Calculated properties

Crystal & Space group & Functional & Result \\
\hline
Fe$_3$Zn & Fm$\bar{3}$m, No. 225 & v2-sregTM & DOS within ~0.2 eV of E$_F$ 0.926 states/eV per atom; mean Fermi velocity ⟨v$_F$⟩ 2.456 10⁵ m/s; spin polarisation near the Fermi level -57.54 %; largest single-site spin moment (m$_{max}$) 2.497 Bohr magnetons \\
Rb2SiH5F & I4mm & AM05 & theoretical band gap 2.7 eV \\
Ta$_6$W & C2/m, No. 12 & r2SCAN meta-GGA & atomic volume 18 Å³/atom \\
Ag$_2$BaSi & R3m, No. 160 & HISS & DOS within ~0.2 eV of E$_F$ 0.443 states/eV per atom; mean Fermi velocity ⟨v$_F$⟩ 4.331 10⁵ m/s \\